Simulation summary

the aqueous cleavage of the Y-O bond of Y(OH)2(H2O)-OY(OH)2(H2O) (a cluster model of Y2O3) by HF, 3 further explicit waters, etchant at 1 mol/L, an alternative to the lowest path found, a path on which the metal first binds the new group by PBE0-D3(BJ)/SMD//B3LYP-D4 (remark: this method missed its lab check; the metal has fewer neighbors than in many solids, so may react far more easily than its film; the metal may hold too few waters; ωB97M-V's barriers on metals are below measured ones; forms with a further bridge, which can be much lower, were left out) -> Gibbs energy of activation at 25 °C taken as the largest increase from the reactants or any preceding minimum 30.4 kJ/mol
a-SiO2 surface at a coverage of 4.1 OH/nm², band of the bend of OH bonded to Si (the 4th highest in wavenumber of 4 such; 4 modes per cell) at the reacting site before the step O-H* + HfCl4 → O-HfCl3* + HCl, simulation cell of 1.5 nm² by GGA-PBEsol (remark: not checked against measurements; one small patch, and a learned potential made the glass) -> infrared intensity per cell for polarization perpendicular to the surface 110 km/mol